Calculated properties

moissanite-6H (silicon carbide), started as P63mc (form 1)
functional: r2SCAN meta-GGA
remark: doubtful: it includes the strain energy of another functional's geometry
structural energy difference relative to the R3m form: -0.03 meV per atom